Calculated properties

[LDA] FeGaI6 (Cm), at 1 GPa: magnetization M = 0.62 μB/atom